orthorhombic Nb3WMo2 in Imma, #74 by DFT (PBEsol) → mean atomic volume 16 Å3/atom
La2Bi2O4IBr3 in I4mm by GW (G₀W₀@r²SCAN) → threshold energy for strong absorption (10 per micrometer) 4.941 eV, power reflection coefficient at 589 nm 14.90 %, refractive index at 589 nm 2.257, imaginary refractive index (589 nm) 0.000, refractive index at 193 nm 3.028, imaginary refractive index (193 nm) 1.345
tetragonal Pd3Au4Bi in I4/mmm, #139, v_{Pd}^{×} defect (next to 8 Au and 4 Bi), 32-atom cell, from the pure elements by HSE06 hybrid DFT (remark: doubtful: it includes the strain energy of another functional's geometry) → E_form 0.6 eV
monoclinic Sc4PSe2S in P2/m, #10, P_{Se}^{×} defect (site 1 of 2), 32-atom cell, from the pure elements by rMS-RPBEl (remark: doubtful: it includes the strain energy of another functional's geometry) → E_form -0.1 eV
orthorhombic Ti3TaGe2Si6 in C222, #21 by r2SCAN meta-GGA → a-axis lattice constant 8.360 Å, unit-cell edge length b 8.606 Å, c lattice constant 4.843 Å
ilmenite-type magnesium metatitanate by PBEsol0 → calculated maximum gap around the Fermi energy 6.185 eV, calculated E_LUMO − E_HOMO 6.185 eV; vs experiment: band gap = 3.7 eV (geikielite)
monoclinic Fe2Co2Al7(010) in C2/m, #12, 11.1 Å film by HSE03 → DOS near E_F (about ±0.2 eV) 0.198 states/eV per atom, spin polarization near E_F 13.18 %, largest local spin magnetic moment μ_spin 2.553 Bohr magnetons
monoclinic PtNiSb4(110) in P2/m, #10, 9.5 Å film by DFT (PBEsol) → DOS near E_F (about ±0.2 eV) 0.288 states/eV per atom
rhombohedral MnBi2GeS6 in R3, #146, Sb_{Bi} defect (site 1 of 2), 1 in 6 by r2SCAN meta-GGA (remark: not the ground state; doubtful: the cells may be in different spin or electronic states, so their differences needn't come from the stated change) → relative change in mean atomic volume -1.125 %
GdSi (gadolinium monosilicide), (010) surface slab, about 8 Å thick by HISS → total magnetic moment per atom 3.8 μ_B/atom
monoclinic Sc3HfO6 in P21/m, #11 by TASK → DOS near E_F (about ±0.4 eV) 0.119 states/eV per atom
orthorhombic NiIn2(100) in Fddd, #70, 7.9 Å film by AM05 (remark: doubtful: it includes the strain energy of another functional's geometry) → surface energy γ 1.0 J m⁻²